K2PuCl4F2 [C2/m] by r2SCAN+rVV10 => Pu-site μ_spin magnitude (incl. SOC) 3.26 μ_B, total spin moment M_spin with spin–orbit coupling (SOC) 3.84 μB per formula unit
Nb2TiTe6 [C2/m] by r2SCAN+rVV10 => Nb-site μ_spin magnitude (incl. SOC) 0.48 μ_B, total spin moment M_spin with spin–orbit coupling (SOC) 1.37 μB per formula unit
HgSrK2F8 [P2/m] by r²SCAN => Hg-site μ_spin magnitude (incl. SOC) 0.51 μ_B, total spin moment M_spin with spin–orbit coupling (SOC) 1.95 μB per formula unit
NpBa2Na3O6 [C2/m] by r²SCAN => Np-site μ_spin magnitude (incl. SOC) 1.69 μ_B, total spin moment M_spin with spin–orbit coupling (SOC) 1.87 μB per formula unit
Tl3AmSe3 [P21/m] by r2SCAN+rVV10 => Am-site μ_spin magnitude (incl. SOC) 5.78 μ_B, total spin moment M_spin with spin–orbit coupling (SOC) 5.85 μB per formula unit
PdPbRb2Br6 [Fm-3m] by r2SCAN+rVV10 => Pd-site μ_spin magnitude (incl. SOC) 0.91 μ_B
PtTaTi2 [P42/mmc] by r²SCAN => Ti-site μ_spin magnitude (incl. SOC) 0.26 μ_B
OsBa3NaO6 [R-3c] by r²SCAN => Os-site μ_spin magnitude (incl. SOC) 1.32 μ_B